Computed values

DFT (r2SCAN) run on InP (indium phosphide), Hg_{In} defect, charge -1 (remark: such values missed their lab check, which had only other elements; one k-point can split like atoms by about 0.3 eV) finished: initial-state EB(defective) − EB(pristine) for P 2p, averaged over 4 atoms 2.5 Å from the defect center = -0.39 eV, initial-state EB(defective) − EB(pristine) for In 3d, averaged over 11 atoms 4.2 Å from the defect center = -0.30 eV